DFT results

| Crystal | Symmetry | System | Method | Mobility of holes at 300 K by AMSET along the second-best axis [cm²/(V s)] | Share of polar phonons in the pure crystal's scattering of holes at 300 K [%] | Rate at which polar phonons scatter holes in the pure crystal at 300 K [per ps] | Mobility with 10¹⁹ holes per cm³ at 300 K by AMSET [cm²/(V s)] | Conductivity with 10¹⁹ holes per cm³ at 300 K by AMSET [S/cm] | Peak power factor with holes at 300 K by AMSET along the best axis [μW/(cm K²)] |
|---|---|---|---|---|---|---|---|---|---|
| chalcopyrite CuGaTe2 | I-42d, no. 122 | temperature: 300, carriers: holes, doping: 19 | r²SCAN | 256 | 90 | 14.3 | 189 | 302 | 25.6 |